Computed values

Formula, Case, Method, Remark, ⁷¹Ga quadrupolar coupling constant C_Q [MHz]
non-crystalline Ga-Zn oxide of metal composition Ga:Zn = 1:2, "Ga atom (bonded to 5 O; 2.43 Å from the defect) at interstitial H (charge -1; as a hydroxyl; nearest metals Ga at 2.4 Å, Zn at 2.5 Å, Zn at 2.5 Å, Zn at 2.6 Å and Zn at 3.0 Å)", LAK on r2SCAN geometries, "such values missed their lab check; a learned potential made the glass; it may ionize in a larger cell; metals trap two of the electrons, and in HSE06 such forms are almost never as stable as charge +1", -27.2